Calculated properties

r2SCAN meta-GGA gives Cd2ZnGe2O7 [P-421m] a formation energy from the elements of -1.58 eV/atom.
DFT (PBEsol) gives Fe3Co2 [I4/mmm] a formation energy from the elements of 0.01 eV/atom.
DFT (PBEsol) gives CoPd2IrGe8 [C2] a formation energy from the elements of -0.28 eV/atom.
SCAN+rVV10 gives MnCo4Pd [P3m1] (remark: doubtful: it includes the strain energy of another functional's geometry) a formation energy from the elements of 0.12 eV/atom.